Simulation summary

SnYSbO6 in P-31c by HSE => theoretical energy band gap 5.0 eV